{"formula": "amorphous SiO2 of ordinary density, built by bond switching", "case": "one Ne atom", "xc": "transition-state theory on PBE0-D3(BJ) on r2SCAN+rVV10 geometries", "remark": "the same calculation in r2SCAN+rVV10 missed its lab check on average over such films; the glass is a bond-switching model; uncertain by an order of magnitude or more; this model of silica is too open, and so too permeable; in some cells the top is approximate, as no saddle converged", "decadic logarithm of the gas permeability coefficient in mol/(m s Pa), low-concentration limit, 25 °C, median of 5 model cells": -18.4, "decadic logarithm of the gas permeability coefficient in mol/(m s Pa), low-concentration limit, 200 °C, median of 5 model cells": -16.7, "decadic logarithm of the gas permeability coefficient in mol/(m s Pa), low-concentration limit, 400 °C, median of 5 model cells": -15.8, "decadic logarithm of the gas permeability coefficient in mol/(m s Pa), low-concentration limit, 900 °C, median of 5 model cells": -14.8}
{"formula": "fluorosilicate glass (SiOF) with 7 atomic percent fluorine (model composition Si36F8O68)", "case": "one Ar atom", "xc": "transition-state theory on r2SCAN on r2SCAN+rVV10 geometries", "remark": "not checked against measurements; the glass is a bond-switching model; may hold only below about 10^5 Pa; uncertain by an order of magnitude or more; a real film may be far more permeable", "decadic logarithm of the gas permeability coefficient in mol/(m s Pa), low-concentration limit, 25 °C, median of 5 model cells": -29.1}
{"formula": "porous organosilicate glass (SiCOH) with two methyl groups to three Si (modelled as Si27C18O45H54)", "case": "one H2O molecule, at one cell's bottleneck, centred 2.07 Å from the nearest atom of the undisturbed glass, closest contact H to O 1.98 Å", "xc": "transition-state theory on r2SCAN+rVV10", "remark": "this method missed its lab check on average over such films; the glass is a bond-switching model; uncertain by an order of magnitude or more; a real film may be far more permeable", "log10 P at 200 °C for that cell (dilute-gas permeability P in mol/(m·s·Pa))": -12.6, "log10 P at 400 °C for that cell (dilute-gas permeability P in mol/(m·s·Pa))": -13.3}
{"formula": "amorphous SiCN:H with a hydrogen content of 39 at.% (simulation cell Si36N22C28H54)", "case": "one HF molecule, bottleneck of one simulation box, ring composition Si13C10N3, nearest atom of the unperturbed glass 2 Å from the center, minimum guest–host separation r(H···H) = 1.58 Å", "xc": "transition-state theory on r2SCAN+rVV10", "remark": "not checked against measurements; the glass is a bond-switching model; may hold only below about 10^-1 Pa; for the intact gas, which may also react with the glass; uncertain by an order of magnitude or more; a real film may be far more permeable", "log10 P at 25 °C for that cell (dilute-gas permeability P in mol/(m·s·Pa))": -15.4}
{"formula": "hydrogenated amorphous carbon (a-C:H) with 36% H (modelled as C96H54)", "case": "one He atom, at one cell's bottleneck, in a ring of 23 C atoms, centred 1.66 Å from the nearest atom of the undisturbed glass, closest contact He to H 1.74 Å", "xc": "transition-state theory on r2SCAN+rVV10", "remark": "not checked against measurements; the glass is a bond-switching model; uncertain by an order of magnitude or more; a real film may be far more permeable", "log10 P at 25 °C for that cell (dilute-gas permeability P in mol/(m·s·Pa))": -22.4, "log10 P at 200 °C for that cell (dilute-gas permeability P in mol/(m·s·Pa))": -19.0, "log10 P at 400 °C for that cell (dilute-gas permeability P in mol/(m·s·Pa))": -17.3}
{"formula": "a-SiO2 (1 OH per 6 Si, Si36O75H6 supercell)", "case": "one Ar atom", "xc": "transition-state theory on PBE0-D3(BJ) on r2SCAN+rVV10 geometries", "remark": "not checked against measurements; the glass is a bond-switching model; uncertain by an order of magnitude or more; a real film may be far more permeable", "decadic logarithm of the gas permeability coefficient in mol/(m s Pa), low-concentration limit, 25 °C, median of 5 model cells": -31.5, "decadic logarithm of the gas permeability coefficient in mol/(m s Pa), low-concentration limit, 200 °C, median of 5 model cells": -25.1, "decadic logarithm of the gas permeability coefficient in mol/(m s Pa), low-concentration limit, 400 °C, median of 5 model cells": -21.8}
{"formula": "non-crystalline SiC hydrogenated to 42 at.% H (cell formula Si40C44H60)", "case": "one NH3 molecule", "xc": "transition-state theory on r2SCAN on r2SCAN+rVV10 geometries", "remark": "not checked against measurements; the glass is a bond-switching model; uncertain by an order of magnitude or more; a real film may be far more permeable; in some cells a lower path may be missing", "decadic logarithm of the gas permeability coefficient in mol/(m s Pa), low-concentration limit, 25 °C, median of 5 model cells": -43.3, "decadic logarithm of the gas permeability coefficient in mol/(m s Pa), low-concentration limit, 200 °C, median of 5 model cells": -33.2, "decadic logarithm of the gas permeability coefficient in mol/(m s Pa), low-concentration limit, 400 °C, median of 5 model cells": -28.1}
{"formula": "amorphous silicon oxycarbide with 9% C and no H (modelled as Si42C10O64)", "case": "one triplet O2 molecule, at one cell's bottleneck, in a ring of 12 Si, 1 C and 11 O atoms, centred 2.94 Å from the nearest atom of the undisturbed glass, closest contact O to O 2.63 Å", "xc": "transition-state theory on r2SCAN+rVV10", "remark": "not checked against measurements; the glass is a bond-switching model; the search can miss sites where the gas takes an electron or reacts; the barrier is only a lower bound for its path; uncertain by an order of magnitude or more; a real film may be far more permeable", "log10 P at 25 °C for that cell (dilute-gas permeability P in mol/(m·s·Pa))": -15.2, "log10 P at 200 °C for that cell (dilute-gas permeability P in mol/(m·s·Pa))": -14.9, "log10 P at 400 °C for that cell (dilute-gas permeability P in mol/(m·s·Pa))": -14.6, "log10 P at 900 °C for that cell (dilute-gas permeability P in mol/(m·s·Pa))": -14.2}
{"formula": "amorphous AlN", "case": "one Ar atom, at one cell's bottleneck, in a ring of 5 Al and 5 N atoms, centred 1.68 Å from the nearest atom of the undisturbed glass, closest contact Ar to N 2.36 Å", "xc": "transition-state theory on r2SCAN+rVV10", "remark": "not checked against measurements; a learned potential made the glass; bonds of the glass change; a lower path may be missing; uncertain by an order of magnitude or more; a real film may be far more permeable", "log10 P at 25 °C for that cell (dilute-gas permeability P in mol/(m·s·Pa))": -141.2, "log10 P at 200 °C for that cell (dilute-gas permeability P in mol/(m·s·Pa))": -94.4, "log10 P at 400 °C for that cell (dilute-gas permeability P in mol/(m·s·Pa))": -70.6}
{"formula": "Si28B6P4O75 glass (a borophosphosilicate with Si, B and P in the atomic proportions 14:3:2)", "case": "one He atom", "xc": "transition-state theory on r2SCAN+rVV10", "remark": "not checked against measurements; the glass is a bond-switching model; uncertain by an order of magnitude or more; a real film may be far more permeable", "decadic logarithm of the gas permeability coefficient in mol/(m s Pa), low-concentration limit, 25 °C, median of 5 model cells": -16.1, "decadic logarithm of the gas permeability coefficient in mol/(m s Pa), low-concentration limit, 200 °C, median of 5 model cells": -14.9, "decadic logarithm of the gas permeability coefficient in mol/(m s Pa), low-concentration limit, 400 °C, median of 5 model cells": -14.2, "decadic logarithm of the gas permeability coefficient in mol/(m s Pa), low-concentration limit, 900 °C, median of 5 model cells": -13.6}